compound & symmetry & system & theory & remark & result & experiment \\
\hline
CrV & Pm$\bar{3}$m, cubic & superlattice, 1/1 stacking & DFT-LDA & - & mean density of states in a window of roughly ±0.4 eV centred on E$_{F}$ 0.831 states/eV per atom; Drude ħω_p (rms average over x, y and z) 7.792 eV; direction-averaged resistivity scaling figure of merit (ρ$_{0λ}$) 5.442 10⁻¹⁶ Ω m² & - \\
CaCl$_{2}$ & - & freestanding sheet, bilayer, parallel stacking, Cl over Cl & optB88-vdW & - & electron affinity (EA) 2.66 eV & - \\
β-Mg3As2 & P-3m1 & - & GGA-PBEsol & - & cell parameter a 4.261 Å; lattice parameter c 6.683 Å; density 3.520 g/cm^3; mean nearest-neighbour (NN) spacing 2.665 Å; mean nearest-neighbour (NN) distance of arsenic for a coordination number of 7 2.753 Å & a = 4.26, c = 6.738 Å (hexagonal high-temperature modification); Mg3As2 (Mn2O3 type, Ia-3): density = 3.148 g/cm³ \\
Au$_{3}$Pd$_{3}$Ir$_{4}$ & Pmmm, orthorhombic & superlattice, 1/1 stacking & GGA-PBE & doubtful: it includes the strain energy of another functional's geometry & ΔE$_{f}$ 0.32 eV atom⁻¹ & - \\
TiNbSrBaO$_{6}$ & P4mm, tetragonal & superlattice, 1/1 stacking & GGA-PBE & - & mean density of states in a window of roughly ±0.4 eV centred on E$_{F}$ 0.200 states/eV per atom & - \\
AgRbMg$_{2}$F$_{6}$ & P4/mmm, tetragonal & superlattice, 1/1 stacking & PET-MAD-S 1.6+D3(BJ) (machine-learned potential) & - & Voigt–Reuss–Hill shear modulus 46.13 GPa; Young's modulus E in the Hill approximation 117.5 GPa; Hill-averaged Poisson ratio 0.274; v$_{L}$ (polycrystal) 5.585 km/s; transverse sound velocity v$_{t}$ of the polycrystalline aggregate 3.117 km/s; Debye temperature derived from elastic moduli 445.8 K & - \\
Cs2AgAuO2 & Amm2 & 2 + 2 superlattice & r2SCAN meta-GGA & - & density 5.506 g/cm^3; mean nearest-neighbour (NN) spacing 2.353 Å; cell parameter a 11.37 Å; unit-cell parameter b 5.823 Å; lattice parameter c 10.98 Å; mean nearest-neighbour (NN) distance of gold for a coordination number of 2 2.025 Å & - \\
ZnCd$_{2}$Se$_{3}$ & P3m1, trigonal & - & GGA-PBEsol & - & volume per atom 26.2 A^3/atom & - \\
Ti6BSi2 & P-62m & - & GGA-PBE & - & calculated band gap E$_{g}$ 0.00 eV & - \\
InGaAl4P2As4 & Pmm2 & 2 + 2 superlattice & PET-OMAD-S (machine-learned potential) & - & ΔE$_{f}$ -0.40 eV atom⁻¹ & - \\
BiSnSbTe$_{4}$ & - & freestanding sheet, two monolayers stacked with a 180° twist, tellurium above antimony & HSE06@PBE & - & ionization potential 4.88 eV & - \\
TaS$_{2}$ & - & freestanding sheet & r2SCAN+D3(BJ) & - & ΔE$_{f}$ -1.15 eV atom⁻¹ & - \\